At the r2SCAN+rVV10 level, the reaction AsH2C(CH3)3(g) → AsHC(CH3)3* + H* (dissociative adsorption; AsHC(CH3)3 goes to the Ge atom and H to the Sn atom) at neighbouring atoms of two dimers in one row (bare Ge and bare Sn) on adsorbate-free Ge(001)-(2×1) (2.56 nm² supercell) shows a transition-state interatomic distance of the As–Ge bond made in the reaction of 2.47 Å, a transition-state interatomic distance of the H–Sn bond made in the reaction of 1.98 Å, a transition-state interatomic distance of the As–H bond broken in the reaction of 1.87 Å and a lower bound on the imaginary frequency of the transition state of 492 cm-1.